DFT results

PBEsol predicts that SrH2GeO4 in I-42d has a hole mass (harmonic mean over directions) of 2.698 m_e.
GLLB-SC predicts that orthorhombic tridymite (O2Si) in C2221, no. 20 ([100] axis strained by +2.4%, remaining dimensions unchanged) has a theoretical band gap of 9.88 eV. When unstrained O2Si (phase not stated) is measured, the band gap is 9.0 eV (300 K).
PBE+D3(BJ) gives KLiTe2 (potassium lithium telluride) in P63/mmc, no. 194 (pressure: 1 GPa) a theoretical band gap of 0.00 eV.
PBE predicts that C49 Si2Ti in Cmcm, no. 63 (biaxially strained by +1.5% in the (001) plane) (remark: doubtful: the average over energy may be far from the value at the Fermi level itself, and can even change the other way) has a density of states within about 0.2 eV of the Fermi level of 0.272 states/eV per atom.
PBE+D4 gives K2AgGaCl6 (potassium silver gallium chloride) in Fm-3m, no. 225 a theoretical smallest direct gap of 0.713 eV.
GW (G₀W₀@PBE) predicts that intermetallic BaMg2Bi2 in P-3m1, no. 164 has a theoretical smallest direct gap of 1.193 eV.
PBEsol gives Nb3Mo3PtAl in Pmm2 (-1.5% biaxial strain in the (100) plane) a density of states within about 0.2 eV of the Fermi level of 1.110 states/eV per atom, an energy relative to the unstrained cell of 11.57 meV/atom and a mean in-plane stress, positive in tension of -7.438 GPa.
r²SCAN+SOC predicts that Ba6AgIn in P-6m2 (at 1 GPa) has a density of states within about 0.2 eV of the Fermi level of 1.265 states/eV per atom.